First-principles data

Within SevenNet-l3i5 (machine-learned potential), Fe_Ru (8-fold site) in Ru₂RhCoAl₄ [R3m] (1 in 8) is found to have a substitution energy of 0.84 eV.